DFT results

Crystal	Symmetry	System	Theory	Result
AlSbI6	C2/m, no. 12	-	r2SCAN+rVV10	ΔE_f -0.5 eV atom⁻¹
Hg8Zn3CoSe12	P1	-	HSE06	calculated E_gap 0.8 eV
Ba3CdNb2O9	P-3m1	-	HSE06	calculated E_gap 4.5 eV
V2SrO5	Pmmn, no. 59	double counting: following, kelvin: 600	r2SCAN+DMFT at 600 K, paramagnetic	maximum single-axis long-lived local moment of the paramagnetic phase from DMFT 0.98 Bohr magnetons
Ca2NiGe2	C2/m	-	PBEsol	crystal density 4.69 g cm⁻³; energy relative to the most stable decomposition products 3 meV per atom; Fermi-level density of states 0.48 per eV per atom
Ga2AlAsTe3	Cm	-	G0W0@r2SCAN	quasi-particle gap from single-shot GW 1.13 eV
Al2Au2Nd	P4/nmm, no. 129	(112) facet	the study of adsorption in HSE06+D4 (starting from r2SCAN's structures)	E_ads of COOH (HSE06+D4) -1.96 eV; E_ads(COOH) − E_ads(HCOO) (HSE06+D4) 1.43 eV; E_ads of HCOO (HSE06+D4) -3.39 eV
PdY2Ge	P21/m, no. 11	(100) facet	BEEF-vdW, on RPBE's structures	BEEF-vdW carbon adsorption energy E_ads 2.63 eV; adsorption energy ΔE_ads of CH3 calculated with the BEEF-vdW functional 0.26 eV; carbon adsorption energy minus CH3 adsorption energy calculated with the BEEF-vdW functional 2.37 eV
titanium(IV) carbonate (Ti(CO3)2)	P21/c, no. 14	-	r2SCANh	calculated E_gap 3.2 eV
Cd2Ti4O	C2/m, no. 12	-	r2SCAN	magnetic moment per atom 0.0 μ_B/atom
Gd3InN	Pm-3m	-	r2SCAN	bulk modulus 86 GPa
GaCu2S3	Cc, no. 9	-	r2SCAN	average volume per atom 18 Å^3/atom